At the DFT-r2SCAN level, CaO6Pd2Se in P-1, #2 shows a volume of 14 Å³ per atom.